Simulation summary

crystal, space group, system, method, result
intermetallic LaCdAl, "C2/m, no. 12", -, r²SCAN, "r2SCAN resistivity of a square wire of width 8 nm at 300 K, including any spin-orbit correction 77.7 μΩ cm; electron momentum relaxation time at 300 K (Drude model) 13.4 fs; phonon contribution to the resistivity at 77 K from Ziman's formula with the r2SCAN functional and any spin-orbit coupling (SOC) correction 10.94 μΩ cm; Drude plasma frequency calculated with r2SCAN 2.48 eV; relative increase in electron-phonon resistivity with temperature at 300 K in r²SCAN (spin-orbit correction included, if any) 0.353 % per K; resistivity along the most resistive direction divided by that along the least resistive (r²SCAN, any spin-orbit correction included) 1.88"
titanium aluminum carbide (Ti3AlC2), "P6_3/mmc, no. 194", -, r²SCAN, "r2SCAN resistivity of a square wire of width 8 nm at 300 K, including any spin-orbit correction 23.9 μΩ cm; electron momentum relaxation time at 300 K (Drude model) 26.6 fs; phonon contribution to the resistivity at 77 K from Ziman's formula with the r2SCAN functional and any spin-orbit coupling (SOC) correction 1.03 μΩ cm; Drude plasma frequency calculated with r2SCAN 3.30 eV; relative increase in electron-phonon resistivity with temperature at 300 K in r²SCAN (spin-orbit correction included, if any) 0.457 % per K; resistivity along the most resistive direction divided by that along the least resistive (r²SCAN, any spin-orbit correction included) 5.22"
Zr5C3N2, "R-3m, no. 166", -, r²SCAN, "r2SCAN resistivity of a square wire of width 8 nm at 300 K, including any spin-orbit correction 27.0 μΩ cm; r2SCAN Drude scattering time τ of electrons at 300 K, including any SOC correction 11.6 fs; phonon contribution to the resistivity at 77 K from Ziman's formula with the r2SCAN functional and any spin-orbit coupling (SOC) correction 0.81 μΩ cm; unscreened plasma frequency (r2SCAN, spin-orbit corrected where applicable) 5.61 eV; relative increase in electron-phonon resistivity with temperature at 300 K in r²SCAN (spin-orbit correction included, if any) 0.484 % per K; ratio of the resistivity along the least conductive direction to that along the most conductive 1.58"
intermetallic CaPdZn, "Pnma, no. 62", -, r²SCAN, "r2SCAN resistivity of a square wire of width 8 nm at 300 K, including any spin-orbit correction 17.7 μΩ cm; r2SCAN Drude scattering time τ of electrons at 300 K, including any SOC correction 18.3 fs; phonon contribution to the resistivity at 77 K from Ziman's formula with the r2SCAN functional and any spin-orbit coupling (SOC) correction 2.10 μΩ cm; Drude plasma frequency calculated with r2SCAN 4.91 eV; relative increase in electron-phonon resistivity with temperature at 300 K in r²SCAN (spin-orbit correction included, if any) 0.350 % per K; resistivity along the most resistive direction divided by that along the least resistive (r²SCAN, any spin-orbit correction included) 1.70"
niobium molybdenum carbide (NbMo2C2), "R-3m, no. 166", -, r²SCAN, "r2SCAN resistivity of a square wire of width 8 nm at 300 K, including any spin-orbit correction 30.1 μΩ cm; r2SCAN Drude scattering time τ of electrons at 300 K, including any SOC correction 5.5 fs; phonon contribution to the resistivity at 77 K from Ziman's formula with the r2SCAN functional and any spin-orbit coupling (SOC) correction 3.31 μΩ cm; unscreened plasma frequency (r2SCAN, spin-orbit corrected where applicable) 5.88 eV; relative increase in electron-phonon resistivity with temperature at 300 K in r²SCAN (spin-orbit correction included, if any) 0.401 % per K; resistivity along the most resistive direction divided by that along the least resistive (r²SCAN, any spin-orbit correction included) 1.58"
vanadium carbide (V2C), "P-3m1, no. 164", -, r²SCAN, "r2SCAN resistivity of a square wire of width 8 nm at 300 K, including any spin-orbit correction 47.9 μΩ cm; electron momentum relaxation time at 300 K (Drude model) 26.9 fs; phonon contribution to the resistivity at 77 K from Ziman's formula with the r2SCAN functional and any spin-orbit coupling (SOC) correction 1.88 μΩ cm; Drude plasma frequency calculated with r2SCAN 2.75 eV; relative increase in electron-phonon resistivity with temperature at 300 K in r²SCAN (spin-orbit correction included, if any) 0.439 % per K; resistivity along the most resistive direction divided by that along the least resistive (r²SCAN, any spin-orbit correction included) 1.22"
Zr4BN, "Cmmm, no. 65", spin-orbit: if heavy, r²SCAN, "r2SCAN resistivity of a square wire of width 8 nm at 300 K, including any spin-orbit correction 38.4 μΩ cm"
Sc2AsSe, "P6_3/mmc, no. 194", -, r²SCAN, "r2SCAN resistivity of a square wire of width 8 nm at 300 K, including any spin-orbit correction 31.9 μΩ cm; r2SCAN Drude scattering time τ of electrons at 300 K, including any SOC correction 14.1 fs; phonon contribution to the resistivity at 77 K from Ziman's formula with the r2SCAN functional and any spin-orbit coupling (SOC) correction 2.99 μΩ cm; unscreened plasma frequency (r2SCAN, spin-orbit corrected where applicable) 3.61 eV; temperature coefficient of the phonon-limited resistivity at 300 K 0.381 % per K; resistivity along the most resistive direction divided by that along the least resistive (r²SCAN, any spin-orbit correction included) 3.86"
intermetallic TiNb5, "Cmmm, no. 65", -, r²SCAN, "r2SCAN resistivity of a square wire of width 8 nm at 300 K, including any spin-orbit correction 37.4 μΩ cm; r2SCAN Drude scattering time τ of electrons at 300 K, including any SOC correction 3.0 fs; ρ_ph(77 K) from Ziman's resistivity formula 7.26 μΩ cm; unscreened plasma frequency (r2SCAN, spin-orbit corrected where applicable) 6.28 eV; relative increase in electron-phonon resistivity with temperature at 300 K in r²SCAN (spin-orbit correction included, if any) 0.354 % per K; resistivity along the most resistive direction divided by that along the least resistive (r²SCAN, any spin-orbit correction included) 1.49"
intermetallic BaMg3Zn2, "P6/mmm, no. 191", spin-orbit: if heavy, r²SCAN, "r2SCAN resistivity of a square wire of width 8 nm at 300 K, including any spin-orbit correction 21.2 μΩ cm"
strontium copper silicide (Sr3Cu2Si3), "Cmcm, no. 63", -, r²SCAN, "r2SCAN resistivity of a square wire of width 8 nm at 300 K, including any spin-orbit correction 41.6 μΩ cm; r2SCAN Drude scattering time τ of electrons at 300 K, including any SOC correction 9.5 fs; phonon contribution to the resistivity at 77 K from Ziman's formula with the r2SCAN functional and any spin-orbit coupling (SOC) correction 12.24 μΩ cm; unscreened plasma frequency (r2SCAN, spin-orbit corrected where applicable) 2.58 eV; relative increase in electron-phonon resistivity with temperature at 300 K in r²SCAN (spin-orbit correction included, if any) 0.365 % per K; resistivity along the most resistive direction divided by that along the least resistive (r²SCAN, any spin-orbit correction included) 7.92"
TiP-type ZrAs, P63/mmc, -, r²SCAN, "r2SCAN resistivity of a square wire of width 8 nm at 300 K, including any spin-orbit correction 54.5 μΩ cm; r2SCAN Drude scattering time τ of electrons at 300 K, including any SOC correction 15.3 fs; ρ_ph(77 K) from Ziman's resistivity formula 5.24 μΩ cm; unscreened plasma frequency (r2SCAN, spin-orbit corrected where applicable) 2.95 eV; relative increase in electron-phonon resistivity with temperature at 300 K in r²SCAN (spin-orbit correction included, if any) 0.367 % per K; resistivity along the most resistive direction divided by that along the least resistive (r²SCAN, any spin-orbit correction included) 1.67"
intermetallic BaYCu10, "Pmmm, no. 47", -, r²SCAN, "r2SCAN resistivity of a square wire of width 8 nm at 300 K, including any spin-orbit correction 16.4 μΩ cm; r2SCAN Drude scattering time τ of electrons at 300 K, including any SOC correction 12.4 fs; phonon contribution to the resistivity at 77 K from Ziman's formula with the r2SCAN functional and any spin-orbit coupling (SOC) correction 3.32 μΩ cm; unscreened plasma frequency (r2SCAN, spin-orbit corrected where applicable) 4.72 eV; relative increase in electron-phonon resistivity with temperature at 300 K in r²SCAN (spin-orbit correction included, if any) 0.351 % per K; ratio of the resistivity along the least conductive direction to that along the most conductive 2.64"
Ti2GaC MAX phase, P63/mmc, -, r²SCAN, "r2SCAN resistivity of a square wire of width 8 nm at 300 K, including any spin-orbit correction 19.3 μΩ cm; r2SCAN Drude scattering time τ of electrons at 300 K, including any SOC correction 22.3 fs; phonon contribution to the resistivity at 77 K from Ziman's formula with the r2SCAN functional and any spin-orbit coupling (SOC) correction 1.55 μΩ cm; unscreened plasma frequency (r2SCAN, spin-orbit corrected where applicable) 3.87 eV; temperature coefficient of the phonon-limited resistivity at 300 K 0.419 % per K; resistivity along the most resistive direction divided by that along the least resistive (r²SCAN, any spin-orbit correction included) 4.91"
zirconium niobium germanide (Zr2NbGe2), "P4/mbm, no. 127", -, r²SCAN, "r2SCAN resistivity of a square wire of width 8 nm at 300 K, including any spin-orbit correction 44.2 μΩ cm; r2SCAN Drude scattering time τ of electrons at 300 K, including any SOC correction 21.8 fs; phonon contribution to the resistivity at 77 K from Ziman's formula with the r2SCAN functional and any spin-orbit coupling (SOC) correction 2.41 μΩ cm; unscreened plasma frequency (r2SCAN, spin-orbit corrected where applicable) 3.50 eV; temperature coefficient of the phonon-limited resistivity at 300 K 0.371 % per K; resistivity along the most resistive direction divided by that along the least resistive (r²SCAN, any spin-orbit correction included) 1.13"
Nb3Cu, P4/nmm, -, r²SCAN, "r2SCAN resistivity of a square wire of width 8 nm at 300 K, including any spin-orbit correction 29.1 μΩ cm; r2SCAN Drude scattering time τ of electrons at 300 K, including any SOC correction 6.3 fs; phonon contribution to the resistivity at 77 K from Ziman's formula with the r2SCAN functional and any spin-orbit coupling (SOC) correction 3.99 μΩ cm; unscreened plasma frequency (r2SCAN, spin-orbit corrected where applicable) 5.53 eV; relative increase in electron-phonon resistivity with temperature at 300 K in r²SCAN (spin-orbit correction included, if any) 0.361 % per K; ratio of the resistivity along the least conductive direction to that along the most conductive 2.13"
DyAl2Si2, P-3m1, -, r²SCAN, "r2SCAN resistivity of a square wire of width 8 nm at 300 K, including any spin-orbit correction 20.3 μΩ cm; r2SCAN Drude scattering time τ of electrons at 300 K, including any SOC correction 14.3 fs; phonon contribution to the resistivity at 77 K from Ziman's formula with the r2SCAN functional and any spin-orbit coupling (SOC) correction 2.06 μΩ cm; unscreened plasma frequency (r2SCAN, spin-orbit corrected where applicable) 4.78 eV; temperature coefficient of the phonon-limited resistivity at 300 K 0.387 % per K; resistivity along the most resistive direction divided by that along the least resistive (r²SCAN, any spin-orbit correction included) 10.64"
rock-salt ZrN, -, spin-orbit: if heavy, r²SCAN, "r2SCAN resistivity of a square wire of width 8 nm at 300 K, including any spin-orbit correction 20.8 μΩ cm"
yttrium scandium sulfide (YSc2S4), "Cmmm, no. 65", spin-orbit: if heavy, r²SCAN, "r2SCAN resistivity of a square wire of width 8 nm at 300 K, including any spin-orbit correction 46.6 μΩ cm"
YSc2Zn9, R-3m, -, r²SCAN, "r2SCAN resistivity of a square wire of width 8 nm at 300 K, including any spin-orbit correction 33.1 μΩ cm; electron momentum relaxation time at 300 K (Drude model) 9.6 fs; phonon contribution to the resistivity at 77 K from Ziman's formula with the r2SCAN functional and any spin-orbit coupling (SOC) correction 3.81 μΩ cm; Drude plasma frequency calculated with r2SCAN 4.68 eV; relative increase in electron-phonon resistivity with temperature at 300 K in r²SCAN (spin-orbit correction included, if any) 0.358 % per K; resistivity along the most resistive direction divided by that along the least resistive (r²SCAN, any spin-orbit correction included) 1.16"
scandium titanium nitride (ScTi2N3), "P-3m1, no. 164", -, r²SCAN, "r2SCAN resistivity of a square wire of width 8 nm at 300 K, including any spin-orbit correction 34.8 μΩ cm; r2SCAN Drude scattering time τ of electrons at 300 K, including any SOC correction 6.9 fs; phonon contribution to the resistivity at 77 K from Ziman's formula with the r2SCAN functional and any spin-orbit coupling (SOC) correction 2.01 μΩ cm; unscreened plasma frequency (r2SCAN, spin-orbit corrected where applicable) 5.12 eV; relative increase in electron-phonon resistivity with temperature at 300 K in r²SCAN (spin-orbit correction included, if any) 0.449 % per K; ratio of the resistivity along the least conductive direction to that along the most conductive 1.56"
aluminum titanium nitride (Al2Ti5N3), "R-3m, no. 166", -, r²SCAN, "r2SCAN resistivity of a square wire of width 8 nm at 300 K, including any spin-orbit correction 51.7 μΩ cm; r2SCAN Drude scattering time τ of electrons at 300 K, including any SOC correction 13.5 fs; phonon contribution to the resistivity at 77 K from Ziman's formula with the r2SCAN functional and any spin-orbit coupling (SOC) correction 2.29 μΩ cm; unscreened plasma frequency (r2SCAN, spin-orbit corrected where applicable) 2.93 eV; relative increase in electron-phonon resistivity with temperature at 300 K in r²SCAN (spin-orbit correction included, if any) 0.468 % per K; ratio of the resistivity along the least conductive direction to that along the most conductive 1.96"
cadmium indium sulfide (CdIn5S8), "F-43m, no. 216", -, r²SCAN, "r2SCAN resistivity of a square wire of width 8 nm at 300 K, including any spin-orbit correction 192.9 μΩ cm; r2SCAN Drude scattering time τ of electrons at 300 K, including any SOC correction 4.4 fs; phonon contribution to the resistivity at 77 K from Ziman's formula with the r2SCAN functional and any spin-orbit coupling (SOC) correction 27.52 μΩ cm; Drude plasma frequency calculated with r2SCAN 2.70 eV; relative increase in electron-phonon resistivity with temperature at 300 K in r²SCAN (spin-orbit correction included, if any) 0.357 % per K; resistivity along the most resistive direction divided by that along the least resistive (r²SCAN, any spin-orbit correction included) 1.00"
intermetallic CaPdIn4, "Cmcm, no. 63", -, r²SCAN, "r2SCAN resistivity of a square wire of width 8 nm at 300 K, including any spin-orbit correction 26.8 μΩ cm; r2SCAN Drude scattering time τ of electrons at 300 K, including any SOC correction 11.1 fs; phonon contribution to the resistivity at 77 K from Ziman's formula with the r2SCAN functional and any spin-orbit coupling (SOC) correction 3.34 μΩ cm; unscreened plasma frequency (r2SCAN, spin-orbit corrected where applicable) 5.28 eV; relative increase in electron-phonon resistivity with temperature at 300 K in r²SCAN (spin-orbit correction included, if any) 0.344 % per K; ratio of the resistivity along the least conductive direction to that along the most conductive 1.75"